First-principles data

amorphous InGaZnO4 cooled from the melt at 270 K/ps, Zn atom (bonded to 4 O; 3.99 Å from the defect) at an O vacancy (charge 0; the missing O was bonded to 1 In and 2 Ga; nearest metals Ga at 1.4 Å, Ga at 1.5 Å, In at 2.3 Å, In at 3.3 Å and In at 3.7 Å) by LAK on r2SCAN geometries (remark: such values missed their lab check; a learned potential made the glass; includes a lasting rearrangement of the glass) => C_Q (e²qQ/h) of ⁶⁷Zn 34.0 MHz